Calculated properties

compound, space group, case, theory, result, lab value
BaCuScTeSe2, Cmcm, -, HSE06, calculated direct band gap 1.26 eV; calculated fundamental gap including spin–orbit effects 0.94 eV, -
Ag3CuMg4Sb4, I-4c2, (1 1 0) surface plane, r2SCAN+rVV10, E_surf 0.7 J/m^2, -
MnPdO4, P21212, -, HSE06, magnetic moment per atom 0.0 μB/atom, -
orthorhombic SiSe2, -, -, r2SCAN+rVV10, calculated band gap 2.0 eV, SiSe2 (phase not stated): band gap = 2.4 eV